{"formula": "Si(100)-(2×1):H,OH with one of each on every dimer and all OH along the same edge of the row", "case": "Ti atom (bonded to 4 Br, and to O of the surface) of intact adsorbed TiBr4, coverage 0.85 per nm²", "xc": "r2SCAN ΔSCF on r2SCAN+rVV10 geometries", "remark": "not checked against measurements; the surface is metastable, as it has a lower form; less sure for a transition metal in a compound", "initial-state component of the Ti 2p3/2 binding energy shift with respect to Ti coordinated by 4 Br atoms in gaseous TiBr4 [eV]": -0.37}